KAgZn3S3O in Cm, No. 8 by hybrid DFT (HSE06) (remark: doubtful: the cell and its end members may not have kept one structure) → energy of mixing from KAgZn3O4 and KAgZn3S4 in the Cm structure 42.50 meV/atom